DFT results

With r²SCAN, we obtain for the (121) surface of LiBaAgSiTe4 [I-4] a surface energy per unit area of 0.33 J m⁻².

Calculations on Cu3 In6 Si1 Te13 Tl1 [No. 1] with r2SCAN+rVV10 yield a lattice thermal conductivity along the most conductive direction at 300 K (BTE, r2SCAN) of 0.41 W/m-K.

With r2SCAN+U, we obtain for Cr1 Li1 O4 Pd1 [No. 91] a calculated density of 5.17 g/cm3 and an energy relative to competing phases of -9 meV/atom.

Calculations on Ru1 Te1 Zr1 [No. 216] with revTPSS yield a calculated density of 8.69 g/cm3.